compound	symmetry	method	result
CaCoB	P4/nmm, No. 129	r²SCAN+rVV10	states at the Fermi level per eV per atom of its element (Ca 3d) 0.16; states at the Fermi level per eV per atom of its element (Co 3d) 0.18; states at the Fermi level per eV per atom of its element (B 2p) 0.11
Ni2IrPt	R-3m	DFT-r2SCAN	mean Bader charge (Ni) 0.33 e; mean Bader charge (Ir) -0.31 e; mean Bader charge (Pt) -0.36 e
Y4Co3Cu	Pmm2, No. 25	DFT-r2SCAN	plasma frequency 1.56 eV; rms Fermi velocity 1.89 ×10⁵ m/s; resistivity times mean free path 42.1 ×10⁻¹⁶ Ω m²; lowest plasma frequency 1.43 eV; highest plasma frequency 1.76 eV; resistivity times mean free path along best axis 37.1 ×10⁻¹⁶ Ω m²
NaTaO2	P63/mmc	DFT-r2SCAN	electron density of states mass 4.2 m_e; effective density of conduction states at 300 K 2.1e+20 per cm³; distance to the next conduction band 0.20 eV; hole mass 0.71 m_e; hole density of states mass 0.71 m_e; effective density of valence states at 300 K 1.5e+19 per cm³
TaCo2Rh	P4/mmm, No. 123	DFT-r2SCAN	nearest neighbours (Co–Co) 2.62 Å; nearest neighbours (Ta–Rh) 2.62 Å
BiGaO3	R-3, No. 148	r²SCAN+rVV10	energy above hull 75 meV/atom; cohesive energy 4.51 eV/atom; density 7.48 g/cm³; formation energy with spin-orbit coupling -1.611 eV/atom
BaCu2Ga	Pmmn, No. 59	DFT-r2SCAN	daylight through a 10 nm film 37 %; width of hyperbolic range 0.19 eV; mean interband ε2 from 800 to 2500 nm 26
Y3Co2In3	C2/m	DFT-r2SCAN	energy of formation -0.38 eV/atom
AlSnBrCl4	C2/m	r²SCAN+rVV10	mean Bader charge (Al) 2.46 e; mean Bader charge (Sn) 1.29 e; mean Bader charge (Br) -0.53 e; mean Bader charge (Cl) -0.80 e
K2MgNp2S6	C2/m, No. 12	DFT-HSE06	calculated band gap 2.60 eV
CaSc3Pt8	R3m, No. 160	DFT-r2SCAN	nearest neighbours (Pt–Pt) 2.63 Å; nearest neighbours (Sc–Pt) 3.04 Å; nearest neighbours (Ca–Pt) 3.11 Å
NaCo(CO3)(SO4)	P1	r²SCAN+U	energy above hull 82 meV/atom; density 2.69 g/cm³
garnet-type Ca3Sc2Ge3O12	-	DFT-r2SCAN	energy of formation -2.93 eV/atom
LaPd2In2	I4/mmm, No. 139	DFT-r2SCAN	states at the Fermi level 0.67 per eV per atom
Rb2Sn2S5	C2/c, No. 15	r²SCAN+rVV10	calculated least direct gap 2.04 eV; calculated band gap with spin-orbit coupling 1.87 eV
Cs2RbK3F6	C2/m, No. 12	DFT-r2SCAN	energy above hull 20 meV/atom; cohesive energy 3.70 eV/atom; density 3.66 g/cm³
MgNi2O4	Pbcm, No. 57	r²SCAN+U	site moments (Ni) 1.03 μB
CoTe	P4/nmm, No. 129	r²SCAN+rVV10	states at Fermi level with spin-orbit coupling 0.69 per eV per atom
CsIn3	I-4m2, No. 119	DFT-r2SCAN	distance to the next valence band 0.40 eV
Ag3PdF6	P21/c, No. 14	DFT-r2SCAN	gap slope with pressure -45.4 meV/GPa; calculated gap slope with log volume 2.70 eV; calculated least direct gap slope with log volume 2.19 eV; log moment slope with log volume -0.06; hydrostatic bulk modulus 59.5 GPa
CsI2Br	Pnma, No. 62	r²SCAN+rVV10	mean Bader charge (Cs) 0.83 e; mean Bader charge (I) -0.12 e; mean Bader charge (Br) -0.59 e
CsYNiCl6	P312, No. 149	DFT-HSE06	sizes of the largest moments within atomic spheres (Ni) 1.70 μB
SrSnSe2	P21/c, No. 14	DFT-HSE06	calculated band gap 1.47 eV
V2Rh3Ir3	Pmmm, No. 47	DFT-r2SCAN	interband ε2 (3 eV) 23; interband ε2 (5 eV) 7.7